DFT results

Compound & Symmetry & System & Method & Remark & Result \\
\hline
Sc5GeTa18S36 & P321 & - & r²SCAN+rVV10 & with most of the surface rearranged & degree of elongation of the equilibrium particle shape 1; equilibrium crystal shape (ECS) flatness 1.65; percentage area of the main crystallographic form in the equilibrium habit 32 %; average surface energy γ$_{avg}$ of the Wulff particle 1.28 J m⁻²; formation energy at a particle size of 5 nm -1.289 eV per atom; ECS sphericity 0.90 \\
TlIn$_{3}$O$_{8}$H$_{5}$F & Pmn2$_{1}$ & (010) facet & HSE06, as a correction to r²SCAN+rVV10 & - & ionisation potential at the HSE06 level 7.46 eV; depth of the HSE06 conduction band edge below the vacuum level at the most stable surface 4.97 eV \\
KBa$_{5}$PoB$_{3}$O$_{9}$ & I4/mcm & - & hybrid DFT (HSE06) & - & calculated direct band gap 1.86 eV; calculated fundamental gap including spin–orbit effects 1.72 eV; crystallographic density D$_{x}$ 5.15 g/cc; ΔE vs. competing phases 22 meV per atom \\
NiPtAl2 & P4/mmm & - & DFT (r2SCAN) & - & formation enthalpy -0.83 eV per atom \\
Cu$_{2}$SrO$_{4}$ & I4$_{1}$/amd & - & hybrid DFT (HSE06) & - & net spin moment 0.00 μB/atom \\
AlRb$_{3}$O$_{3}$ & P2$_{1}$/c & - & DFT (r2SCAN) & - & formation enthalpy -2.09 eV per atom \\
ZnZr6N3 & P21/m & - & DFT (r2SCAN) & - & average volume per atom 16.0 Å³/atom \\
Pb3Ti2O7 & Cmc21 & - & r²SCAN+rVV10 & - & net spin moment 0.00 μB/atom \\
Zn6In5GaAs6Te6 & Pmm2 & - & r²SCAN+rVV10 & - & bulk modulus B 57 GPa \\
Nb$_{4}$Ti$_{2}$Sr$_{2}$Ba$_{2}$O$_{13}$ & Fmm2 & - & DFT (r2SCAN) & - & bulk modulus B 142 GPa \\
WBi$_{2}$O$_{6}$ & P2$_{1}$2$_{1}$2$_{1}$ & - & hybrid DFT (HSE06) & - & calculated energy band gap 3.42 eV \\
Be$_{3}$Cs$_{11}$Ge$_{4}$F$_{13}$ & R3 & - & hybrid DFT (HSE06) & - & calculated energy band gap 2.51 eV \\
SrCrO3 & P4/mmm & - & r²SCAN+U & - & formation enthalpy -2.63 eV per atom \\
AgHg2InSe4 & Cm & - & r²SCAN+rVV10 & - & net spin moment 0.00 μB/atom \\
Bi3AsTe3 & P21/m & - & r²SCAN with spin-orbit coupling & - & signed inversion gap at the r2SCAN level (positive if normal, negative if inverted) 0.26 eV \\
PtSr$_{2}$O$_{3}$ & Pmm2 & - & r²SCAN+rVV10 & - & crystallographic density D$_{x}$ 7.60 g/cc; ΔE vs. competing phases 83 meV per atom; cohesion energy 5.35 eV per atom \\
W$_{31}$CoN$_{48}$ & Cm & - & DFT (r2SCAN) & - & crystallographic density D$_{x}$ 12.30 g/cc; ΔE vs. competing phases 30 meV per atom; cohesion energy 6.53 eV per atom; DOS(E$_{F}$) 0.07 per eV per atom \\
V$_{3}$Bi$_{2}$K$_{3}$O$_{12}$ & C2/c & (310) facet & DFT (r2SCAN) & - & specific surface energy 0.50 J m⁻² \\
BiGe5Se6 & P21/m & - & rev-vdW-DF2 & - & net spin moment 0.00 μB/atom \\
Al$_{4}$Ni$_{15}$Co$_{25}$SrLiB$_{12}$ & R3m & - & DFT (r2SCAN) & - & crystallographic density D$_{x}$ 7.74 g/cc; ΔE vs. competing phases 54 meV per atom; cohesion energy 5.04 eV per atom; DOS(E$_{F}$) 0.64 per eV per atom \\
V$_{8}$Y$_{7}$O$_{24}$ & P1 & - & hybrid DFT (HSE06) & - & calculated energy band gap 1.49 eV \\
Sn$_{2}$Zn$_{2}$As$_{3}$N & C2 & - & hybrid DFT (HSE06) & - & calculated energy band gap 0.28 eV \\
K2Zn(N3)N & P4/mmm & - & r²SCAN+rVV10 & - & average volume per atom 19.4 Å³/atom \\
Hf$_{7}$N$_{8}$ & Fm$\bar{3}$m & (100) facet & DFT (r2SCAN) & - & E$_{ad}$ (intact H$_{2}$, r2SCAN) -0.15 eV \\
Cu$_{4}$CsSb$_{3}$ & P4/mmm & - & r²SCAN+rVV10 & - & formation enthalpy -0.06 eV per atom \\
Cu13O7 & P-1 & - & r²SCAN+U+rVV10 & - & bulk modulus B 100 GPa \\
BaLaCuTiO6 & Pma2 & - & r²SCAN+U & - & average volume per atom 12.3 Å³/atom \\
CaSi$_{2}$S$_{5}$ & Cmce & - & DFT (r2SCAN) & - & average volume per atom 24.9 Å³/atom \\
Zr$_{2}$Hf$_{6}$N & Fm$\bar{3}$m & - & DFT (r2SCAN) & - & calculated energy band gap 0.00 eV \\
Ni$_{8}$Y$_{3}$Ge$_{8}$ & I4/mmm & (001) facet & DFT (r2SCAN) & - & E$_{ad}$ (intact H$_{2}$O, r2SCAN) -0.16 eV \\
HfAg$_{2}$Rb$_{2}$Te$_{4}$ & P4$_{2}$/mcm & - & DFT (r2SCAN) & - & average volume per atom 35.6 Å³/atom \\
Nb$_{3}$LiO$_{8}$ & P$\bar{4}$2$_{1}$m & - & the study of doping limits (r²SCAN, against HSE06's band edges) & - & CBM energy minus n-type Fermi-level pinning energy 0.21 eV \\